Formula, Case, Method, Transition level above valence band (0/-1) [eV], Transition level below conduction band (0/-1) [eV]
1T-platinum disulphide, P_S, r2SCAN+rVV10 with HSE06 band edges, 0.29, 0.93